First-principles data

potassium barium tantalum oxide (K2BaTa2O7) (I4/mmm), in the K2SrTa2O7 lattice by DFT (LDA) → mean electron mass 0.41 m_e